## the reaction Ti(CH3CH(CH3)O)* → Ti(CH3C(CH3)O)* + H* on Al-terminated Al3Ti(110)
harmonic transition-state theory on optB88-vdW//rev-vdW-DF2 results
remark: the same calculation in rev-vdW-DF2 missed its lab check on barriers; the barrier may be too low, as DFT didn't follow the whole path
log10 of the rate constant of the forward reaction in s⁻¹ at 200 °C: 4.3
log10 of the rate constant of the forward reaction in s⁻¹ at 300 °C: 5.6
log10 of the rate constant of the forward reaction in s⁻¹ at 400 °C: 6.6
log10 of the backward rate constant in site⁻¹ s⁻¹ at 300 °C and unit coverages: 10.4

## reaction SiF* → F* + Si* on Si-terminated C49-TiSi2(021) (axes a < c < b)
harmonic transition-state theory on optB88-vdW//rev-vdW-DF2 results
remark: the same calculation in rev-vdW-DF2 missed its lab check on barriers; the surface itself rearranges
log10 of the rate constant of the forward reaction in s⁻¹ at 200 °C: 2.6
log10 of the rate constant of the forward reaction in s⁻¹ at 300 °C: 4.4
log10 of the rate constant of the forward reaction in s⁻¹ at 400 °C: 5.6
log10 of the backward rate constant in site⁻¹ s⁻¹ at 300 °C and unit coverages: 5.4

## the reaction CH2CH* → CH2* + CH* on Ru(10-15)
harmonic transition-state theory on RPBE//rev-vdW-DF2 results
log10 of the rate constant of the forward reaction in s⁻¹ at 200 °C: 3.2
log10 of the rate constant of the forward reaction in s⁻¹ at 300 °C: 5.0
log10 of the rate constant of the forward reaction in s⁻¹ at 400 °C: 6.2
log10 of the backward rate constant in site⁻¹ s⁻¹ at 300 °C and unit coverages: 0.5

## CHNH* dissociation into CH* and NH* on Ir(111)
harmonic transition-state theory on optB88-vdW//rev-vdW-DF2 results
remark: the same calculation in rev-vdW-DF2 missed its lab check on barriers
log10 of the rate constant of the forward reaction in s⁻¹ at 200 °C: -2.0
log10 of the rate constant of the forward reaction in s⁻¹ at 300 °C: 0.6
log10 of the rate constant of the forward reaction in s⁻¹ at 400 °C: 2.4
log10 of the backward rate constant in site⁻¹ s⁻¹ at 300 °C and unit coverages: -4.1

## Mo(111): cyclo[CH₂CH₂CH₂CH₂CH₂]* → cyclo[CH₂CH₂CH₂CH₂CH]* + H*
harmonic transition-state theory on optB88-vdW//rev-vdW-DF2 results
remark: the same calculation in rev-vdW-DF2 missed its lab check on barriers
log10 of the rate constant of the forward reaction in s⁻¹ at 200 °C: 8.3
log10 of the rate constant of the forward reaction in s⁻¹ at 300 °C: 8.9
log10 of the rate constant of the forward reaction in s⁻¹ at 400 °C: 9.3
log10 of the backward rate constant in site⁻¹ s⁻¹ at 300 °C and unit coverages: 6.6
reactive sticking coefficient at 300 °C (log10): -1.4

## loss of one I atom from adsorbed CH₃I to the Co/Si-terminated CoSi(100) surface, leaving CH₃* and I*
harmonic transition-state theory on RPBE//rev-vdW-DF2 results
log10 of the rate constant of the forward reaction in s⁻¹ at 200 °C: 5.6
log10 of the rate constant of the forward reaction in s⁻¹ at 300 °C: 6.8
log10 of the rate constant of the forward reaction in s⁻¹ at 400 °C: 7.6
log10 of the backward rate constant in site⁻¹ s⁻¹ at 300 °C and unit coverages: -0.8
reactive sticking coefficient at 300 °C (log10): -5.7

## reaction Pt(CH3)2(cod)* → Pt(CH2)(CH3)(cod)* + H* on Si-terminated PtSi(011) (axes b < a < c), cod: 1,5-cyclooctadiene
harmonic transition-state theory on rev-vdW-DF2 results
remark: this method missed its lab check on barriers; it probably has a faster way to split
log10 of the rate constant of the forward reaction in s⁻¹ at 200 °C: 0.9
log10 of the rate constant of the forward reaction in s⁻¹ at 300 °C: 3.0
log10 of the rate constant of the forward reaction in s⁻¹ at 400 °C: 4.5
log10 of the backward rate constant in site⁻¹ s⁻¹ at 300 °C and unit coverages: -3.9
reactive sticking coefficient at 300 °C (log10): 0.0

## surface reaction RhH(PF₃)₂* → Rh(PF₃)₂* + H* on the Si-terminated MnP-type RhSi(011) surface (axes b < a < c)
harmonic transition-state theory on rev-vdW-DF2 results
remark: this method missed its lab check on barriers
log10 of the rate constant of the forward reaction in s⁻¹ at 200 °C: 9.5
log10 of the rate constant of the forward reaction in s⁻¹ at 300 °C: 10.2
log10 of the rate constant of the forward reaction in s⁻¹ at 400 °C: 10.7
log10 of the backward rate constant in site⁻¹ s⁻¹ at 300 °C and unit coverages: 9.2

## dissociation step SiIOH(a) → OH(a) + SiI(a) on the Si-terminated (101̄1) slab of hexagonal MoSi₂
harmonic transition-state theory on r²SCAN+rVV10//rev-vdW-DF2 results
remark: the same calculation in rev-vdW-DF2 missed its lab check on barriers
log10 of the rate constant of the forward reaction in s⁻¹ at 200 °C: 10.7
log10 of the rate constant of the forward reaction in s⁻¹ at 300 °C: 11.1
log10 of the rate constant of the forward reaction in s⁻¹ at 400 °C: 11.4
log10 of the backward rate constant in site⁻¹ s⁻¹ at 300 °C and unit coverages: 7.6

## the reaction CH3Cl* → CH3* + Cl* on N-terminated ε-TaN(10-11)
harmonic transition-state theory on rev-vdW-DF2 results
remark: this method missed its lab check on barriers
log10 of the rate constant of the forward reaction in s⁻¹ at 200 °C: 11.9
log10 of the rate constant of the forward reaction in s⁻¹ at 300 °C: 12.3
log10 of the rate constant of the forward reaction in s⁻¹ at 400 °C: 12.5
log10 of the backward rate constant in site⁻¹ s⁻¹ at 300 °C and unit coverages: -10.2
reactive sticking coefficient at 300 °C (log10): 0.0

## bimolecular surface step on Al/Ni-terminated NiAl(110) that takes Ni(tmeda)Cl₂* + Al(CH₃)₃* to Ni(tmeda)Cl* + Al(CH₃)₃Cl*, tmeda: tetramethylethylenediamine
harmonic transition-state theory on RPBE//rev-vdW-DF2 results
remark: close to its periodic image, so may depend on the cell's size; the path may rise further; only an estimate, as no saddle converged; further bonds break past the saddle
log10 of the forward rate constant in s⁻¹ at 200 °C, per site at unit coverages: 3.3
log10 of the forward rate constant in s⁻¹ at 300 °C, per site at unit coverages: 4.7
log10 of the forward rate constant in s⁻¹ at 400 °C, per site at unit coverages: 5.8
log10 of the backward rate constant in site⁻¹ s⁻¹ at 300 °C and unit coverages: -0.8

## CH₃C(C)O(ads) → CH₃CC(ads) + O(ads) on the Cu(111) surface
harmonic transition-state theory on rev-vdW-DF2 results
remark: this method missed its lab check on barriers
log10 of the rate constant of the forward reaction in s⁻¹ at 200 °C: 0.8
log10 of the rate constant of the forward reaction in s⁻¹ at 300 °C: 2.9
log10 of the rate constant of the forward reaction in s⁻¹ at 400 °C: 4.3
log10 of the backward rate constant in site⁻¹ s⁻¹ at 300 °C and unit coverages: 4.6